Computed values

InGaZnO4 in the amorphous state, O atom (bonded to 1 In, 1 Ga and 2 Zn; 3.04 Å from the defect) at an O vacancy (charge 0; the missing O was bonded to 1 In and 3 Zn; nearest metals Zn at 1.7 Å, Zn at 1.9 Å, In at 2.0 Å, Zn at 2.5 Å and Ga at 3.5 Å); LAK on r2SCAN geometries (remark: such values missed their lab check; a learned potential made the glass; it may ionize in a larger cell); ¹⁷O NMR quadrupolar coupling parameter C_Q: -2.56 MHz